Experimentally, BN (hexagonal, P63/mmc) has a band gap of 6.0 eV (direct). BN in Fmm2 was studied in mBJ, where its calculated band-gap energy equals 5.03 eV.
Within HSE06@PBE, Al₂GaLuO₆ in C2/m is found to have a calculated band-gap energy of 5.60 eV.
Within PBEsol, InAuO in Cmme (-1% biaxial strain in the (100) plane) is found to have a DOS within ~0.2 eV of EF of 0.087 states/eV per atom, a strain energy Es of 1.083 meV/atom and a direction-averaged in-plane stress σip (positive for tension) of -0.750 GPa.
Within PBE+D4, Cu₂AuI₃ in P3m1 (-1.2% uniaxial strain parallel to [11-20]) is found to have a hole eff. mass (directional harmonic avg.) of 0.327 mₑ, a strain energy Es of 0.363 meV/atom and a uniaxial tensile stress (negative in compression) of -0.327 GPa.
Rb3Mn2NiF9 in P63/mmc was studied in r2SCAN, where its net magnetization equals 0.00 μB/atom.
Within PBEsol, Sn₈AuPd in C222 (+1.6% equibiaxial strain in (010)) (remark: doubtful) is found to have a strain energy Es of 3.642 meV/atom.
karrooite (Ti₂MgO₅) in Cmcm (+3% equibiaxial strain in (001)) was studied in PBE, where its strain energy Es equals 21.09 meV/atom and its direction-averaged in-plane stress σip (positive for tension) equals 9.525 GPa.
CsCl-type SiRu was studied in LDA (VWN), where its DOS within ~0.2 eV of EF equals 0.113 states/eV per atom.